Calculated properties

- orthorhombic nickel monosilicide [Pnma], phosphorus hopping between interstitial positions, in its equilibrium configuration P kicks out a host Si atom and occupies its site: PBEsol on rescaled r2SCAN geometries (remark: not checked against measurements; the lowest interstitial has a host atom off its site, which may take a high barrier to reach; in the undisturbed crystal it would dissolve less, bind to vacancies much more strongly and perhaps move faster; reaching this path from the most stable site may cost more) migration energy E_m along [010] excluding zero-point energy 1.40 eV, E_m along [010] (incl. r2SCAN ZPE) 1.39 eV
- TiSi [Pnma], P migration by the interstitial mechanism: RPBE on rescaled r2SCAN geometries (remark: not checked against measurements) migration energy E_m along [010] excluding zero-point energy 1.40 eV, E_m along [010] (incl. r2SCAN ZPE) 1.39 eV